Computed values

[PBE0-D3(BJ)/SMD//B3LYP-D4 with no outer waters and a literature proton hydration energy] one-electron reduction of aqueous [Cu(NH2OH)3(H2O)3]²⁺ to [Cu(NH2OH)3]⁺ and 3 H2O, ligand, in any protonation state: hydroxylamine (remark: the same calculation in ωB97M-V/SMD missed its lab check; the method's mean absolute error on like measurements is 0.38 V): standard reduction potential vs. SHE = 0.40 V
[r²SCAN molecular dynamics] Sb2Te3, primary Te recoil, tetradymite structure, 6-fold coordinated by Sb, 140-atom supercell at 0 K, r2SCAN+rVV10 lattice constants, recoil ~3° from [0001] and 48° from a bond direction, impact parameter 2.4 Å with the Sb atom 2.1 Å ahead, single trajectory at 10.9 eV recoil energy: time to peak potential energy = 220.7 fs, recoil atom displacement at peak potential energy = 3.97 Å, d_min(Sb–Sb) reached in the cell = 3.65 Å, minimum Sb–Te distance reached in the cell = 2.47 Å, d_min(Te–Te) reached in the cell = 2.75 Å
[r²SCAN ΔSCF on r²SCAN+rVV10 geometries] bare bixbyite In2O3(111), C atom (in CHO2; bonded to H and 2 O) of reacted HCOOH (split into CHO2 (on In) and H (on O)), coverage 0.56 per nm² (remark: not checked against measurements; other products may be lower): initial-state contribution to the C 1s XPS shift relative to C bonded to H and 2 O in the isolated HCOOH molecule = 0.27 eV
[r²SCAN-D4/SMD//B3LYP-D4] Si–O cleavage reaction SiF3–OGa(OH)2(H2O) + F⁻ in water (gallium silicate cluster model), with 3 extra explicit water molecules and 1 M etchant, via an associative route other than the lowest route identified (remark: this method missed its lab check; the metal has fewer neighbors than in many solids, so may react far more easily than its film; the metal may hold too few waters; forms with a further bridge, which can be much lower, were left out): activation free energy at 25 °C (largest rise from the reactants or any earlier minimum) = 36.7 kJ/mol
[RPBE//rev-vdW-DF2] reaction Hf(HN(CH3)2)(N(CH3)2)2(NH2)(Cp)* → Hf(N(CH3)2)2(NH2)(Cp)* + HN(CH3)2* on Hf/N-terminated HfN(100) (remark: only an estimate, as no saddle converged; the top lies below the separated reactants or products): activation barrier relative to the adsorbed reactant = -0.11 eV
[RPBE//r²SCAN+rVV10] initially unpassivated rhodium (100) surface with nitrogen adsorbed to an areal density of 3.5 atoms/nm², removal of one surface atom as Rh(g), 1.15 nm² surface cell (remark: not checked against measurements; an upper bound): lowest removal energy found among the sites, with any ligands supplied by the surface = 5.34 eV
[DD-PBE0 on HSE06 geometries] AlN, iridium-on-aluminum substitution (IrAl), charge -1, spin 3/2, about C3v symmetry, nucleus: Ir with 4 N at 2.10 to 2.14 Å, part of the defect and with the most spin (remark: transition-metal guests' couplings missed their lab check; much of the isotropic part may be the PAW potential's error; the PAW potential made test molecules' isotropic parts too large; the orbital term is left out, and may be large; the isotropic part lacks core polarization): A_iso(¹⁹³Ir) = -64.8 MHz
[r2SCAN] Ru replacing Mo at the coincidence heterointerface of the tetragonal polymorph of MoSi2, (110) face, and the Ti-terminated (111) face of TiN, areal solute density 1/0.71 nm⁻², commensurate 4:9 surface cells, θ = 0.1°, ε(TiN) = 0.9%, 0.6% (remark: this method missed its lab check; an idealized interface, with no sites tried inside the TiN; the conductor would break within itself first): Rice-Wang strengthening energy per solute atom (positive = strengthening, negative = embrittling), solute remaining on the TiN surface = 2.22 eV, change in work of separation per unit area, solute on the TiN fracture surface = 0.50 J m-2
[HSE06] zircon-type HfSiO4, gadolinium-on-silicon substitution (GdSi) (remark: the host's gap may be too narrow; not checked against measurements; 4f levels left out): double donor level (2+/1+) above Ev = 1.29 eV, double donor level (2+/1+) below Ec = 5.96 eV
[r2SCAN] Si, tellurium-carbon pair (TeSi–CSi), total spin moment of 1 μB in the +1 charge state and 0 μB in the 0 charge state (remark: from an extrapolated curve; such barriers missed their lab check, and real ones can be far lower): classical barrier for electron capture at charge state +1 (configuration-coordinate diagram) = 0.61 eV
[HSE06+D3(BJ)//r²SCAN+rVV10] Re_4 cluster on a 1T-HfS2 monolayer, no chemical reaction with the support (remark: the same calculation in r2SCAN+rVV10 missed its lab check; rests on an intact structure that is metastable against reacting with the surface; the flat form isn't level): total energy difference, heaped or upright configuration minus flat-lying configuration = -0.08 eV
[PBEsol] hydroxylated monoclinic HfO2(-111) with terminal and bridging OH densities of 2.3 and 2.3 nm⁻² respectively, band of the O-H stretch of OH bonded to Hf (one mode per cell) at the reacting site before the step O-H* + ZnEt2 → O-ZnEt* + C2H6, cell area 1.3 nm² (remark: not checked against measurements): out-of-plane IR intensity per cell = 10 km/mol
[rev-vdW-DF2] reaction SiH3Cl* → SiH2Cl* + H* on Si-terminated CoSi2(111) precovered with 1.8 PF3 per nm², surface cell area 1.12 nm² (remark: this method missed its lab check on clean surfaces' barriers; the saddle is mainly another motion than the bond's breaking; DFT didn't follow the whole path; the clean surface's value is doubtful): transition-state energy relative to that on the clean surface, both referenced to the gas phase = 0.19 eV
[G0W0@ωB97X-D3(BJ)//ωB97X-D3(BJ)] gaseous GaF3(NCMe), name: (acetonitrile)trifluorogallium: binding energy of occupied level 1, counted from the highest, with levels of like energy grouped = 13.5 eV
[rev-vdW-DF2] (101) surface of α-cristobalite SiO2 with 4.9 Q³ silanols/nm², band of the O-H stretch of weakly hydrogen-bonded OH bonded to Si and Y (one mode per cell) at the reacting site after the step Y-O-H* + HfCl4 → Y-O-HfCl3* + HCl (earlier: YCp3 binds at O-H and loses Cp as CpH, then H2O replaces the grafted group's Cp with OH, releasing CpH (twice)), cell area 1.6 nm² (remark: one OH had gained or lost an atom beforehand, which the equation doesn't show; the product may have lower forms): d_avg of the bonds involved in the stretching mode = 0.983 Å
[transition-state theory on PBEsol] Pd monomer at a B step, the kind with triangular microfacets, on Pd(111) (remark: the same calculation in r2SCAN+rVV10 missed its lab check on barriers; the program warned about an electronic state; the prefactor is assumed, and may be tenfold off): interlayer mass-transport rate per path, exchange mechanism, downward, at 25 °C = 7.3e+06 s⁻¹, interlayer mass-transport rate per path, exchange mechanism, downward, at 100 °C = 8.9e+07 s⁻¹, interlayer mass-transport rate per path, exchange mechanism, downward, at 250 °C = 1.5e+09 s⁻¹, interlayer mass-transport rate per path, exchange mechanism, downward, at 400 °C = 7.5e+09 s⁻¹